Computed values

Q: What does DFT (PBE) give for cryolite-type Na₃InF₆?
A: The E_form is -2.7 eV/atom.

Q: What does r2SCAN meta-GGA give for Mn₆PdAu₂ (space group I4/mmm)?
A: The E_form is -0.3 eV/atom.